compound & symmetry & method & remark & formation energy [eV per atom] \\
\hline
Nb$_{2}$YLaO$_{8}$ & C2 & DFT (PBE) & - & -3.20 \\
Al6WO12 & R-3 & MS2 & doubtful: it includes the strain energy of another functional's geometry & -2.75 \\
GaSc$_{2}$YN$_{4}$ & P4/mmm & DFT (PBE) & - & -1.30 \\
Pt7Ge2Si2 & P3m1 & DFT-LDA & - & -0.45 \\